Computed values

Compound  System  Functional  Remark  Isotropic hyperfine constant a(²⁵Mg) [MHz]  b(²⁵Mg) = (A∥ − a)/2 [MHz]
MgO  complex of sodium at the magnesium position and titanium at the magnesium position, charge 0, spin 1/2, about Cs symmetry, nucleus: Mg with 6 O at 2.08 to 2.13 Å, 2.98 Å from the atom with the most spin, mean of 2 alike  r2SCAN on HSE06 geometries  the isotropic part lacks core polarization  -0.52  -0.15